Relaxed structures from a DFT study of a free-standing 2.9 nm thick (110) film of Mo (Im-3m); 13 atomic layers, with 7.1 F atoms/nm² adsorbed in an ordered layer on the top face

They can include metastable forms, forms that only their symmetry keeps from distorting, and reference structures, such as a clean host or a free molecule. Many lattices were held, and may come from another functional.

A film (1 F and 26 Mo atoms), relaxed in PBEsol:
27
Lattice="1.821 2.5753 0 -3.642 2.5753 0 0 0 41.8" pbc="T T F"
Mo 0.002 0.014 7.805
Mo -0.909 2.589 7.804
Mo -1.819 1.301 9.894
Mo 0.912 1.301 9.892
Mo 0 0.013 12.106
Mo -0.91 2.589 12.104
Mo -1.822 1.3 14.308
Mo 0.909 1.3 14.305
Mo -0.002 0.012 16.506
Mo -0.913 2.588 16.502
Mo -1.826 1.3 18.709
Mo 0.906 1.299 18.705
Mo -0.007 0.011 20.91
Mo -0.917 2.586 20.903
Mo -1.831 1.297 23.113
Mo 0.901 1.298 23.102
Mo -0.012 0.01 25.315
Mo -0.923 2.585 25.303
Mo 0.896 1.296 27.503
Mo -0.015 3.872 27.515
Mo -0.928 2.584 29.695
Mo 1.805 2.583 29.727
Mo 0.891 1.296 31.879
Mo -0.019 3.871 31.937
Mo -0.926 2.58 33.955
Mo 1.798 2.585 34.143
F -1.816 5.135 36.031

A film (1 F and 26 Mo atoms), relaxed in PBEsol:
27
Lattice="1.821 2.5753 0 -3.642 2.5753 0 0 0 41.8" pbc="T T F"
Mo -0.013 0.018 7.824
Mo -0.92 2.592 7.823
Mo -1.833 1.306 9.911
Mo 0.9 1.305 9.911
Mo -0.012 0.019 12.121
Mo -0.922 2.592 12.121
Mo -1.832 1.306 14.32
Mo 0.899 1.305 14.32
Mo -0.01 0.019 16.513
Mo -0.921 2.593 16.513
Mo -1.83 1.307 18.713
Mo 0.9 1.305 18.714
Mo -0.008 0.019 20.908
Mo -0.919 2.595 20.908
Mo -1.826 1.308 23.105
Mo 0.902 1.307 23.105
Mo -0.002 0.021 25.306
Mo -0.916 2.598 25.305
Mo -1.819 1.31 27.496
Mo 0.905 1.31 27.497
Mo 0.01 0.027 29.692
Mo -0.915 2.598 29.694
Mo -1.812 1.289 31.898
Mo 0.915 1.331 31.906
Mo -1.042 2.609 34.035
Mo -3.451 2.597 34.064
F -0.258 1.448 35.579

A film (1 F and 26 Mo atoms), relaxed in PBEsol:
27
Lattice="1.821 2.5753 0 -3.642 2.5753 0 0 0 41.8" pbc="T T F"
Mo 0 0.015 7.814
Mo -0.908 2.588 7.813
Mo -1.82 1.301 9.902
Mo 0.913 1.3 9.902
Mo 0.002 0.012 12.112
Mo -0.907 2.586 12.112
Mo -1.818 1.297 14.313
Mo 0.915 1.296 14.312
Mo -3.637 2.581 16.507
Mo -0.905 2.581 16.506
Mo -1.814 1.288 18.706
Mo -2.725 3.864 18.707
Mo -3.634 2.57 20.902
Mo -0.904 2.572 20.901
Mo -2.725 3.854 23.098
Mo 0.008 3.853 23.101
Mo -0.904 2.562 25.299
Mo -1.812 5.136 25.302
Mo -2.726 3.846 27.492
Mo 0.009 3.844 27.492
Mo -0.905 2.557 29.69
Mo -1.808 5.128 29.687
Mo -2.726 3.844 31.902
Mo 0.028 3.826 31.897
Mo -0.964 2.592 34
Mo -1.658 5.029 34.073
F 0.222 1.735 35.484

A film (1 F and 26 Mo atoms), relaxed in PBEsol:
27
Lattice="1.821 2.5753 0 -3.642 2.5753 0 0 0 41.8" pbc="T T F"
Mo -0.001 0.017 7.811
Mo -0.908 2.591 7.809
Mo -1.823 1.302 9.898
Mo 0.911 1.301 9.898
Mo -0.002 0.013 12.108
Mo -0.912 2.587 12.108
Mo -1.824 1.299 14.308
Mo 0.908 1.298 14.307
Mo -0.004 0.011 16.502
Mo -0.914 2.586 16.501
Mo -1.828 1.296 18.702
Mo 0.902 1.296 18.702
Mo -0.923 2.582 20.897
Mo 1.809 2.582 20.898
Mo 0.893 1.292 23.095
Mo -0.016 3.867 23.097
Mo -0.93 2.578 25.296
Mo 1.805 2.577 25.299
Mo 0.889 1.286 27.49
Mo -0.017 3.86 27.49
Mo -0.934 2.572 29.689
Mo 1.808 2.57 29.686
Mo 0.887 1.285 31.903
Mo -0.005 3.837 31.896
Mo -1.007 2.596 34.003
Mo -3.492 2.496 34.075
F 0.129 1.694 35.496

A film (1 F and 26 Mo atoms), relaxed in r2SCAN:
27
Lattice="1.821 2.5753 0 -3.642 2.5753 0 0 0 41.8" pbc="T T F"
Mo -3.632 2.574 7.613
Mo -0.901 2.576 7.614
Mo -1.812 1.286 9.738
Mo -2.722 3.863 9.738
Mo -3.632 2.573 11.983
Mo -0.902 2.573 11.983
Mo -1.811 1.284 14.217
Mo -2.723 3.86 14.218
Mo -3.633 2.57 16.446
Mo -0.902 2.57 16.446
Mo -2.724 3.855 18.677
Mo 0.009 3.856 18.677
Mo -0.903 2.565 20.908
Mo -1.812 5.141 20.908
Mo -2.724 3.85 23.14
Mo 0.01 3.852 23.139
Mo -0.905 2.561 25.372
Mo -1.81 5.136 25.371
Mo -2.728 3.848 27.601
Mo 0.015 3.848 27.602
Mo -0.909 2.557 29.833
Mo -1.805 5.135 29.836
Mo 0.012 3.829 32.083
Mo -2.725 3.869 32.076
Mo -3.487 2.55 34.247
Mo -1.085 2.567 34.277
F -0.62 1.148 35.804
